Y2TiPd6 [P6/mmm], on the lattice of Y2TiCu6; HISS; magnetic moment 0.13 μ_B/atom